r²SCAN ΔSCF on r²SCAN+rVV10 geometries predicts that a surface O atom (bonded to 4 La; 0.8 Å below the adsorbate-free surface's top heavy atom; one of 2 alike) beside reacted NF3 (split into NO (with O from the slab, on La and O) and 3 × F (on La)) on hexagonal La2O3 with a bare (0001) surface (θ = 0.83 nm⁻²) (remark: its lab check passed, but had no case like this; the substrate's O line converged slowly; other products may be lower) has an O 1s CLS in the initial-state approximation, relative to the substrate peak of -0.19 eV. r²SCAN ΔSCF on r²SCAN+rVV10 geometries predicts that an O atom (bonded to C) of intact adsorbed CO on hydroxylated m-ZrO2(-111) slab with 4.5 bridge-bonded OH per nm² of surface (θ = 0.75 nm⁻²) (remark: not checked against measurements) has an O 1s binding-energy shift excluding final-state relaxation, relative to O bound to C in gaseous CO of 0.45 eV. r²SCAN ΔSCF predicts that the vacancy-N pair (V_Y–N_O) in cubic Y2O3 [Ia-3, no. 206] (charge +2, on the Y site with 6 O at 2.25 to 2.33 Å, atom: O with 1 N at 1.27 Å and 3 Y at 2.53 to 2.83 Å, 1.3 Å from the defect) (remark: such values missed their lab check) has an initial-state O 1s binding-energy shift with respect to the pristine crystal of 4.61 eV. PBEsol ΔSCF on HSE06 geometries predicts that an O atom (bonded to 3 Al at 1.77 to 1.82 Å; 2.3 Å from the defect's centre; 2.8 Å into the amorphous Al2O3 from the interface) at an O vacancy (charge +1; spin moment 1 μB; 4.4 Å into the amorphous Al2O3 from the interface) in a stack of amorphous Al2O3 layer on beta-Ga2O3(-201) (remark: atoms' shifts narrowly missed their lab check; one small model of the interface; the glass has partly ordered; includes this model's interface dipole) has an initial-state part of the O 1s shift (relative to the mean line inside the β-Ga2O3 without the defect) of 0.45 eV and a final-state (screening) part of the O 1s shift (relative to the mean line inside the β-Ga2O3 without the defect) of 0.76 eV. r²SCAN ΔSCF on r²SCAN+rVV10 geometries gives an O atom (in H3O2Si; bonded to H and O; accepting an H bond from O, donating an H bond to O) of the adsorbed product of the step O-SiH3* + H2O2 → O-SiH2(OOH)* + H2 (earlier: SiH3(NiPr2) binds at O-H and loses NiPr2 as HNiPr2) on hydroxylated α-cristobalite SiO2(101) (single silanols, 4.9 OH/nm²) (θ = 0.61 nm⁻²) (remark: its lab check passed, but had no case like this; the product may have lower forms) an O 1s CLS in the initial-state approximation, relative to the substrate peak of 1.47 eV.